First-principles data

According to r²SCAN, YNi (P63/mmc) has a heat of formation of -0.31 eV atom⁻¹.
At the HSE level, thallium antimony telluride (R3m) shows a heat of formation of -0.23 eV atom⁻¹.
At the r2SCAN+SOC level, TaNbWMo (P4_222) shows a heat of formation of -0.12 eV atom⁻¹.
According to r²SCAN, Re4S2Te3Se3 (Pm) (remark: doubtful: it includes the strain energy of another functional's geometry) has a heat of formation of -0.17 eV atom⁻¹.
According to r²SCAN, Co2SbPO6 (Cmcm) (remark: not the ground state) has a heat of formation of -1.74 eV atom⁻¹.
According to r²SCAN, Co2NiIn3 (I4/mmm) (I4/mmm order with 56% unlike pairs) (remark: doubtful: it includes the strain energy of another functional's geometry) has a heat of formation of 0.06 eV atom⁻¹.
According to PET-OMat-S (machine-learned potential), Mn2HgGa (P4/mmm) has a heat of formation of 0.16 eV atom⁻¹.
According to r²SCAN, V2CS (P6_3/mmc) has a heat of formation of -0.89 eV atom⁻¹.
At the PET-OMat-S (machine-learned potential) level, Ba2IrAuIn4 (Amm2) shows a heat of formation of -0.45 eV atom⁻¹.
At the HSE level, Zr2MnS4 (Fd-3m) (spins ferromagnetic) (remark: doubtful: it includes the strain energy of another functional's geometry) shows a heat of formation of -1.51 eV atom⁻¹.
According to RPA@PBEsol, TiCrB4 (P6/mmm) (remark: doubtful: it includes the strain energy of another functional's geometry) has a heat of formation of -0.68 eV atom⁻¹.
According to DFT-LDA, InMnGaF6 (P312) has a heat of formation of -2.35 eV atom⁻¹.
At the HSE level, EuCoRh4P2 (Immm) (remark: doubtful: it includes the strain energy of another functional's geometry) shows a heat of formation of -0.78 eV atom⁻¹.
According to GGA-PBEsol, LiCuBi2Se4 (P2/m) has a heat of formation of -0.45 eV atom⁻¹.
At the HSE level, Mn2IrO4 (Imma) (Imma order with 62% unlike pairs) (remark: not the ground state; doubtful: it includes the strain energy of another functional's geometry) shows a heat of formation of -1.10 eV atom⁻¹.
According to DFT-LDA, C18H10Cl2N2 (P2_1/c) (remark: doubtful: it includes the strain energy of another functional's geometry) has a heat of formation of -0.01 eV atom⁻¹.
At the GGA-PBEsol level, La4AgAuSi4 (Cm) shows a heat of formation of -0.73 eV atom⁻¹.
At the r²SCAN level, Mg3Zn2S2Te3 (Imm2) shows a heat of formation of -1.01 eV atom⁻¹.
At the SOGGA level, Hf2TiSe6 (C2/m) (remark: doubtful: it includes the strain energy of another functional's geometry) shows a heat of formation of -1.21 eV atom⁻¹.
At the r²SCAN level, a sheet of Pt2SSe3 shows a heat of formation of -0.44 eV atom⁻¹.
According to DFT-LDA, Na2PdF3Cl (Amm2) (remark: doubtful: it includes the strain energy of another functional's geometry) has a heat of formation of -1.97 eV atom⁻¹.
According to HSE, Cu2CdCl4 (I-42m) has a heat of formation of -0.86 eV atom⁻¹.
At the SevenNet-0 (machine-learned potential) level, PtCoNi (P3m1) shows a heat of formation of 0.10 eV atom⁻¹.
At the HSE level, AgCu3Ga3 (I4mm) shows a heat of formation of -0.04 eV atom⁻¹.
According to HSE, TiCuAl (Imma) (remark: doubtful: it includes the strain energy of another functional's geometry) has a heat of formation of -0.37 eV atom⁻¹.
At the r2SCAN+D3(BJ)-ATM level, Zr3Se2 (I4/mmm) shows a heat of formation of -1.24 eV atom⁻¹.
At the PET-OMat-S (machine-learned potential) level, Y4PdAl3 (Pmm2) shows a heat of formation of -0.54 eV atom⁻¹.
According to DFT-LDA, Li6WO6 (R-3) (remark: doubtful: it includes the strain energy of another functional's geometry) has a heat of formation of -2.44 eV atom⁻¹.
At the r²SCAN level, FePtO4 (Imm2) shows a heat of formation of -1.00 eV atom⁻¹.
According to GGA-PBEsol, Cs2CdPbO4 (P-1) has a heat of formation of -1.16 eV atom⁻¹.
According to PET-MAD-S 1.6 (machine-learned potential), CsTcI6 (R-3m) has a heat of formation of -0.58 eV atom⁻¹.
According to GGA-PBEsol, Zr5BSn3 (P6_3/mcm) has a heat of formation of -0.76 eV atom⁻¹.